Calculated properties

gaseous SiMe2(OMe), name: methoxodimethylsilicon
functional: binary-encounter-Bethe (BEB) theory on G0W0 levels//ωB97X-D3(BJ)
remark: not checked against measurements
σ_ion (total, electron impact, 50 eV): 14.0 Å²
σ_ion (total, electron impact, 70 eV): 14.7 Å²
σ_ion (total, electron impact, 100 eV): 14.2 Å²
σ_ion (total, electron impact, 200 eV): 11.2 Å²
σ_ion (total, electron impact, 500 eV): 6.52 Å²
σ_ion (total, electron impact, 1000 eV): 3.93 Å²

gaseous Si(NHtBu), name: (tert-butylamido)silicon
functional: binary-encounter-Bethe (BEB) theory on G0W0 levels//ωB97X-D3(BJ)
remark: not checked against measurements
σ_ion (total, electron impact, 50 eV): 17.5 Å²
σ_ion (total, electron impact, 70 eV): 18.1 Å²
σ_ion (total, electron impact, 100 eV): 17.3 Å²
σ_ion (total, electron impact, 200 eV): 13.3 Å²
σ_ion (total, electron impact, 500 eV): 7.64 Å²
σ_ion (total, electron impact, 1000 eV): 4.59 Å²

gaseous Cu(OH)(iPr-amd), name: (N,N'-diisopropylacetamidinato)(hydroxo)copper
functional: binary-encounter-Bethe (BEB) theory on Hartree-Fock orbitals with an ωB97M-V threshold
remark: not checked against measurements
σ_ion (total, electron impact, 50 eV): 25.0 Å²
σ_ion (total, electron impact, 70 eV): 27.2 Å²
σ_ion (total, electron impact, 100 eV): 27.2 Å²
σ_ion (total, electron impact, 200 eV): 22.6 Å²
σ_ion (total, electron impact, 500 eV): 13.8 Å²
σ_ion (total, electron impact, 1000 eV): 8.57 Å²

gaseous ScMe2, name: dimethylscandium
functional: binary-encounter-Bethe (BEB) theory on G0W0 levels//ωB97X-D3(BJ)
remark: not checked against measurements
σ_ion (total, electron impact, 50 eV): 11.9 Å²
σ_ion (total, electron impact, 70 eV): 12.2 Å²
σ_ion (total, electron impact, 100 eV): 11.5 Å²
σ_ion (total, electron impact, 200 eV): 8.86 Å²
σ_ion (total, electron impact, 500 eV): 5.09 Å²
σ_ion (total, electron impact, 1000 eV): 3.06 Å²

gaseous Ag(PH3), name: (phosphine)silver
functional: binary-encounter-Bethe (BEB) theory on G0W0 levels//ωB97X-D3(BJ)
remark: not checked against measurements
σ_ion (total, electron impact, 50 eV): 11.5 Å²
σ_ion (total, electron impact, 70 eV): 11.7 Å²
σ_ion (total, electron impact, 100 eV): 11.2 Å²
σ_ion (total, electron impact, 200 eV): 8.84 Å²
σ_ion (total, electron impact, 500 eV): 5.26 Å²
σ_ion (total, electron impact, 1000 eV): 3.21 Å²

gaseous Mn(MeCp)(CO)3, name: tricarbonyl(methylcyclopentadienyl)manganese
functional: binary-encounter-Bethe (BEB) theory on G0W0 levels//ωB97X-D3(BJ)
remark: not checked against measurements
σ_ion (total, electron impact, 50 eV): 24.7 Å²
σ_ion (total, electron impact, 70 eV): 27.0 Å²
σ_ion (total, electron impact, 100 eV): 27.1 Å²
σ_ion (total, electron impact, 200 eV): 22.7 Å²
σ_ion (total, electron impact, 500 eV): 13.9 Å²
σ_ion (total, electron impact, 1000 eV): 8.60 Å²

gaseous FeCpMe(CO), name: carbonyl(cyclopentadienyl)(methyl)iron
functional: binary-encounter-Bethe (BEB) theory on G0W0 levels//ωB97X-D3(BJ)
remark: not checked against measurements
σ_ion (total, electron impact, 50 eV): 20.5 Å²
σ_ion (total, electron impact, 70 eV): 22.1 Å²
σ_ion (total, electron impact, 100 eV): 21.9 Å²
σ_ion (total, electron impact, 200 eV): 18.2 Å²
σ_ion (total, electron impact, 500 eV): 11.1 Å²
σ_ion (total, electron impact, 1000 eV): 6.88 Å²

gaseous BH2(NMe3), name: dihydrido(trimethylamine)boron
functional: binary-encounter-Bethe (BEB) theory on G0W0 levels//ωB97X-D3(BJ)
remark: not checked against measurements
σ_ion (total, electron impact, 50 eV): 14.3 Å²
σ_ion (total, electron impact, 70 eV): 14.8 Å²
σ_ion (total, electron impact, 100 eV): 14.2 Å²
σ_ion (total, electron impact, 200 eV): 11.1 Å²
σ_ion (total, electron impact, 500 eV): 6.40 Å²
σ_ion (total, electron impact, 1000 eV): 3.86 Å²